DFT results

compound & space group & case & theory & result \\
\hline
Sr2RuH6 & Fm-3m & +3% biaxial strain in the (001) plane & GGA-PBEsol & ε(0) 11.5 \\
GePtS$_{3}$Se & C2/m & - & r²SCAN & theoretical E$_{g}$ 0.82 eV \\